DFT results

With BLYP, we obtain for VNi2Al (space group Fm-3m) (remark: doubtful: it includes the strain energy of another functional's geometry) an E_form of -0.38 eV/atom.
Calculations on TaNi intermetallic (space group P4/nmm, no. 129) with MS-B86bl yield an E_form of -0.24 eV/atom.
Calculations on CoCu8 intermetallic (space group I4/mmm, no. 139) with MACE-MPA-0 (machine-learned potential) yield an E_form of 0.08 eV/atom.
Calculations on LaTi2Mn3 intermetallic (space group P4/mmm, no. 123) with r2SCAN (remark: doubtful) yield an E_form of -0.04 eV/atom.
Calculations on Ga4In2PSb5 (space group P3m1, no. 156) with SG4 yield an E_form of -0.03 eV/atom.
With MACE-MPA-0 (machine-learned potential), we obtain for YInSTe (space group R3m, no. 160) an E_form of -1.19 eV/atom.
With HSE06, we obtain for Mg3VRh4 intermetallic (space group R-3m, no. 166) (remark: doubtful: it includes the strain energy of another functional's geometry) an E_form of -0.67 eV/atom.
With rMS-RPBEl, we obtain for AgSn2 intermetallic (space group R-3m, no. 166) (remark: doubtful: it includes the strain energy of another functional's geometry) an E_form of 0.00 eV/atom.
Calculations on Ti2W2CN3 (space group Pmm2, no. 25) with PBEsol yield an E_form of -0.76 eV/atom.
Calculations on ordered In0.6Ga0.4As0.8Sb0.2 (space group R3m, no. 160) with optPBE-vdW yield an E_form of -0.19 eV/atom.
With PBEsol, we obtain for KInMoWO8 (space group P3m1) an E_form of -2.03 eV/atom.
With LDA, we obtain for BaAgAuSe2 (barium silver gold selenide) (space group Cmme, no. 67) (remark: doubtful: it includes the strain energy of another functional's geometry) an E_form of -0.79 eV/atom.